CaTi$_2$O$_5$ (calcium titanium oxide) in Cmcm, (113) face
functional: r2SCAN
surface energy γ: 1.00 J/m²

RbSH in P2$_1$/m, (001) face
functional: r2SCAN
IP: 4.60 eV